Calculated properties

| compound | space group | system | method | remark | result | observed |
|---|---|---|---|---|---|---|
| Zr2Nb3C2N3 | I4mm, tetragonal | - | DFT (PBE) | - | ΔEf -1.1 eV atom⁻¹ | - |
| BiAlPAs | Pmm2, orthorhombic | lattice fixed to that of InAlPAs | RPBE | - | average DOS within approximately ±0.2 eV of the Fermi level 0.191 states/eV per atom; average electron speed at the Fermi level 6.006 10⁵ m/s | - |
| NaLaZr2O6 | I-42m, tetragonal | -3% isotropic strain within the (001) plane | DFT (PBE) | doubtful | effective mass of electrons 2.03 m0 | - |
| Ba2Ag2PBi | P-6m2, hexagonal | - | PBE+D3 | - | ΔEf -0.7 eV atom⁻¹ | - |
| TiPtSSe3 | P3m1, trigonal | - | PBE+D3(BJ) | - | ΔEf -0.8 eV atom⁻¹ | - |
| AuAgIn8 | C222, orthorhombic | - | DFT (PBE) | doubtful: the k-mesh, or the interpolation on it, may be too coarse | average DOS within approximately ±0.2 eV of the Fermi level 0.403 states/eV per atom | - |
| Ag2SiO3 | Cmcm | - | r²SCAN+rVV10 | doubtful: it relaxed to a cell whose proportions differ from the given one's by over 8% | B0 88 GPa | - |
| AlCu | P6_3/mmc, hexagonal | - | rVV10 | - | average DOS within approximately ±0.2 eV of the Fermi level 0.395 states/eV per atom; average electron speed at the Fermi level 9.778 10⁵ m/s | - |
| Ca4BiSbO | I4mm | - | DFT (PBEsol) | - | ΔEf -1.6 eV atom⁻¹ | - |
| Pd6Si2Ge | P3, trigonal | - | PW91 | - | average DOS within approximately ±0.4 eV of the Fermi level 0.206 states/eV per atom | - |
| simple cubic Ge | - | - | DFT (PBE) | - | density ρ 6.066 g/cc; ⟨dNN⟩ 2.709 angstrom; lattice parameter a 2.709 angstrom; average nearest-neighbor distance at the 3-coordinate Ge site 2.709 angstrom | Ge (diamond, Fd-3m): density = 5.32 g/cm³ (298 K) |
| SiO2 | C2, monoclinic | - | HSE06@PBE | - | theoretical electronic band gap 7.5 eV | SiO2 (phase not stated): band gap = 9.0 eV (300 K) |